compound	functional	remark	activation energy E<sub>a</sub> (reference: reactants adsorbed separately) [eV]
step in which adsorbed Hf(NH)I<sub>2</sub> and adsorbed H react to give adsorbed Hf(NH)I and adsorbed HI on Hf/N-terminated HfN(100)	RPBE//rev-vdW-DF2	a lower minimum lies just before the saddle; the saddle is mainly another motion than the bond's breaking; a reactant or product has no intact minimum	3.02